## SnPb3Ge8 in Cm
PBEsol results
remark: doubtful
E_mix (ref. SnGe2 and PbGe2, both Imma): 7.040 meV/atom